N in-diffusion at the ferromagnetic Ni(111) surface, 2.1 × 10¹⁴ N atoms/cm², migration from the most favorable site no deeper than 2.15 Å to the most favorable one 2.15–4.3 Å deep
functional: RPBE + harmonic transition-state theory on rescaled rev-vdW-DF2 geometries and vibrations
remark: the same calculation in rev-vdW-DF2 missed its lab check
log₁₀ rate constant (s⁻¹) at 200 °C: -6.7
log₁₀ rate constant (s⁻¹) at 300 °C: -3.2
log₁₀ rate constant (s⁻¹) at 400 °C: -0.8

F diffusing outward at the Si-terminated (112) surface of MoSi2 (tetragonal), 9.7 F/nm² adlayer (8 per cell), initial state: weakest-bound atom at its most stable site up to 2.15 Å deep, final state: at its most stable surface site, others adsorbed throughout
functional: r2SCAN+rVV10 + harmonic transition-state theory on rescaled rev-vdW-DF2 geometries and vibrations
remark: not checked against measurements; a whole plane shifted sideways, so it may depend on the slab's size; a lower route may have been missed; rough, as the saddle is mainly a motion of other atoms
log₁₀ rate constant (s⁻¹) at 200 °C: 4.0
log₁₀ rate constant (s⁻¹) at 300 °C: 5.6
log₁₀ rate constant (s⁻¹) at 400 °C: 6.7

near-surface diffusion of C away from the bulk in Si/Ti-terminated TiSi(210), axes b < c < a, 1.0 C atoms/nm², from its most stable site up to 2.15 Å deep to that on the surface
functional: BEEF-vdW + harmonic transition-state theory on rescaled rev-vdW-DF2 geometries and vibrations
remark: not checked against measurements; a host atom moved far off its site
log₁₀ rate constant (s⁻¹) at 200 °C: 3.3
log₁₀ rate constant (s⁻¹) at 300 °C: 5.0
log₁₀ rate constant (s⁻¹) at 400 °C: 6.1

WO3 in non-crystalline form, reaction W-O + HBr → W-Br + H-O of one molecule with one W-O bond, at one 1.7 Å bond picked for a low transition state, with the attacked W bonded to 5 O, and the leaving O to 1 W
functional: transition-state theory on r2SCAN+rVV10
remark: not checked against measurements; a learned potential made the glass; its cells are open ones, with large voids; the search is unsure in glasses with a metal; rough, as the saddle's unstable mode wasn't resolved; the attacked bond doesn't fully break; no tunnelling or back reaction
log₁₀ k (k in s⁻¹, from the reactant complex, 400 °C): 10.3
log₁₀ of the pseudo-first-order rate constant per bond in s⁻¹, in equilibrium with gas at 1 bar and 400 °C: 6.5
log₁₀ k (k in s⁻¹, from the reactant complex, 900 °C): 10.9
log₁₀ of the pseudo-first-order rate constant per bond in s⁻¹, in equilibrium with gas at 1 bar and 900 °C: 6.0

ZnSnO3 in non-crystalline form, reaction Zn-O + NH3 → Zn-NH2 + H-O of one molecule with one Zn-O bond, at one representative 2.09 Å Zn–O bond, attacked Zn coordinated by 4 O, leaving O by 2 Sn and 1 Zn at 95° and 140° to that bond
functional: transition-state theory on r2SCAN+rVV10
remark: not checked against measurements; a learned potential made the glass; other bonds change too; may be several orders of magnitude too high; the search is unsure in glasses with a metal; no tunnelling or back reaction
log₁₀ k (k in s⁻¹, from the reactant complex, 25 °C): 5.2
log₁₀ of the pseudo-first-order rate constant per bond in s⁻¹, in equilibrium with gas at 1 bar and 25 °C: -27.2

outward diffusion of F at the Si/Ti-terminated Ti5Si3(0001) surface, 2.1 F atoms/nm², from its most stable site 2.15 to 4.3 Å deep to that up to 2.15 Å deep
functional: rev-vdW-DF2 + harmonic transition-state theory
remark: not checked against measurements
log₁₀ rate constant (s⁻¹) at 200 °C: -8.2
log₁₀ rate constant (s⁻¹) at 300 °C: -4.6
log₁₀ rate constant (s⁻¹) at 400 °C: -2.0

amorphous SnO2, reaction Sn-O + NH3 → Sn-NH2 + H-O of one molecule with one Sn-O bond, at one 2.04 Å bond picked for a low product, with the attacked Sn bonded to 6 O, and the leaving O to 2 Sn at an angle of 141° to the bond
functional: transition-state theory on r2SCAN+rVV10
remark: not checked against measurements; a learned potential made the glass; other bonds change too; the search is unsure in glasses with a metal; rough, as the saddle's unstable mode wasn't resolved; no tunnelling or back reaction
log₁₀ k (k in s⁻¹, from the reactant complex, 400 °C): 12.1
log₁₀ of the pseudo-first-order rate constant per bond in s⁻¹, in equilibrium with gas at 1 bar and 400 °C: 1.0
log₁₀ k (k in s⁻¹, from the reactant complex, 900 °C): 12.5
log₁₀ of the pseudo-first-order rate constant per bond in s⁻¹, in equilibrium with gas at 1 bar and 900 °C: 2.4

S migration (inward) at IrSi(011) (Si termination), axis setting b < a < c, 1.3 S atoms nm⁻², from the most stable adsorption site to that in the 0–2.15 Å depth window
functional: rev-vdW-DF2 + harmonic transition-state theory
remark: not checked against measurements; a whole plane shifted sideways, so it may depend on the slab's size; a lower route may have been missed; the saddle leads to a state with a displaced host atom
log₁₀ rate constant (s⁻¹) at 200 °C: -32.5
log₁₀ rate constant (s⁻¹) at 300 °C: -24.6
log₁₀ rate constant (s⁻¹) at 400 °C: -19.1

out-diffusion of oxygen at the (100) face of copper, 5.1 O/nm² adlayer (3 per cell), initial state: weakest-bound atom at its most stable site up to 2.15 Å deep, final state: at its most stable surface site, others adsorbed throughout
functional: r2SCAN+rVV10 + harmonic transition-state theory on rescaled rev-vdW-DF2 geometries and vibrations
remark: not checked against measurements
log₁₀ rate constant (s⁻¹) at 200 °C: 7.4
log₁₀ rate constant (s⁻¹) at 300 °C: 8.3
log₁₀ rate constant (s⁻¹) at 400 °C: 9.0

F diffusion toward the bulk at the Rh(100) surface, 1.7 F nm⁻², incorporation from the most stable surface site into the most stable subsurface site (2.15–4.3 Å deep)
functional: RPBE + harmonic transition-state theory on rescaled rev-vdW-DF2 geometries and vibrations
remark: not checked against measurements; the saddle leads to a state with a displaced host atom
log₁₀ rate constant (s⁻¹) at 200 °C: -44.5
log₁₀ rate constant (s⁻¹) at 300 °C: -34.6
log₁₀ rate constant (s⁻¹) at 400 °C: -27.7

inward diffusion of C at the Al-terminated Al3Ti(110) surface, 1.4 C atoms/nm², from its most stable site on the surface to that up to 2.15 Å deep
functional: BEEF-vdW + harmonic transition-state theory on rescaled rev-vdW-DF2 geometries and vibrations
remark: not checked against measurements
log₁₀ rate constant (s⁻¹) at 200 °C: 7.4
log₁₀ rate constant (s⁻¹) at 300 °C: 8.4
log₁₀ rate constant (s⁻¹) at 400 °C: 9.1

out-diffusion of N at Si-terminated C49-TiSi2(021), axes a < c < b, the most weakly bound atom of an adsorbed layer of 4.9 N atoms/nm² (4 per cell), with the others left on the surface, from its most stable site 2.37 to 4.73 Å deep to that up to 2.37 Å deep
functional: RPBE + harmonic transition-state theory on rescaled rev-vdW-DF2 geometries and vibrations
remark: not checked against measurements; the real surface would probably be partly covered by its own adatoms; a lower minimum on the inner side makes the barrier from there higher
log₁₀ rate constant (s⁻¹) at 200 °C: -0.6
log₁₀ rate constant (s⁻¹) at 300 °C: 1.8
log₁₀ rate constant (s⁻¹) at 400 °C: 3.5

inward diffusion of S at the stepped Ir(211) surface, 1.4 S atoms/nm², from its most stable site on the surface to that up to 2.15 Å deep
functional: RPBE + harmonic transition-state theory on rescaled rev-vdW-DF2 geometries and vibrations
remark: not checked against measurements; the saddle leads to a state with a displaced host atom
log₁₀ rate constant (s⁻¹) at 200 °C: -31.2
log₁₀ rate constant (s⁻¹) at 300 °C: -23.5
log₁₀ rate constant (s⁻¹) at 400 °C: -18.1

inward diffusion of O at the Ru(0001) surface, the most weakly bound atom of an adsorbed layer of 15.7 O atoms/nm² (9 per cell), with the others left on the surface, from its most stable site up to 2.15 Å deep to that 2.15 to 4.3 Å deep
functional: r2SCAN+rVV10 + harmonic transition-state theory on rescaled rev-vdW-DF2 geometries and vibrations
remark: not checked against measurements
log₁₀ rate constant (s⁻¹) at 200 °C: -5.5
log₁₀ rate constant (s⁻¹) at 300 °C: -2.2
log₁₀ rate constant (s⁻¹) at 400 °C: 0.1

amorphous HfSiO4, reaction Si-O + HBr → Si-Br + H-O of one molecule with one Si-O bond, at one 1.62 Å bond picked as typical, with the attacked Si bonded to 4 O, and the leaving O to 2 Si at an angle of 138° to the bond
functional: transition-state theory on r2SCAN+rVV10
remark: not checked against measurements; a learned potential made the glass; the search is unsure in glasses with a metal; rough, as the saddle's unstable mode wasn't resolved; no tunnelling or back reaction
log₁₀ k (k in s⁻¹, from the reactant complex, 400 °C): -2.1
log₁₀ of the pseudo-first-order rate constant per bond in s⁻¹, in equilibrium with gas at 1 bar and 400 °C: -11.4
log₁₀ k (k in s⁻¹, from the reactant complex, 900 °C): 3.9
log₁₀ of the pseudo-first-order rate constant per bond in s⁻¹, in equilibrium with gas at 1 bar and 900 °C: -4.5

amorphous SiO2 with one OH group to six Si (modelled as Si36O75H6), reaction Si-O + CH3OH → Si-OCH3 + H-O of one molecule with one Si-O bond, at one 1.64 Å bond picked as typical, with the attacked Si bonded to 4 O, and the leaving O to 2 Si at an angle of 132° to the bond
functional: transition-state theory on r2SCAN+rVV10
remark: not checked against measurements; the glass is a bond-switching model; may be several orders of magnitude too high; leaves out any barrier to the bond's final parting; no tunnelling or back reaction
log₁₀ k (k in s⁻¹, from the reactant complex, 25 °C): -21.8